Calculated properties

triclinic Ta2Mo4C5 (P1) by DFT-PBEsol => mean atomic volume 11.3 A^3/atom
monoclinic Li2AlPt3Pd6 (C2/m) by r2SCAN+SOC => density of electronic states g(E) within roughly 0.4 eV on either side of the Fermi level 0.731 states/eV per atom, energy of mixing ΔE_mix (reference states: LiPtPd2 and AlPtPd2, both in space group P4/mmm) 1.298 meV/atom
trigonal LaGa2Ge2 (P-3m1) by DFT-PBEsol (remark: without LO-TO splitting) => highest optical phonon frequency at Γ 214 1/cm
rhombohedral Ba3W2O9 (R-3m), Sr_Ba center (site 1 of 2), sublattice concentration 1/12 by PET-OMAD-S+D3(BJ) (machine-learned potential) => ΔE_sub -0.11 eV
cubic HfRhPdSn(110) surface (F-43m), film thickness 6.9 Å by r2SCAN+SOC => density of electronic states g(E) within roughly 0.2 eV on either side of the Fermi level 0.560 states/eV per atom
W2TiMoS8 (Pmm2), As substituting for S (next to 2 Mo and 1 W), 1 in 32 by rVV10 => density of electronic states g(E) within roughly 0.4 eV on either side of the Fermi level 0.421 states/eV per atom
Zr2W2C3 (R-3m), (11-20) surface, 4.7 Å film by DFT-HSE06 => calculated energy band gap 0.00 eV
trigonal Sc3Ir2Co (P-3m1), neutral V_Ir center (site 2 of 3), simulation box of 36 atoms by PBEsol+DMFT => largest long-lived d-shell local moment in the paramagnetic state 0.334 μ_B, instantaneous d-shell moment (maximum over sites) 1.468 μ_B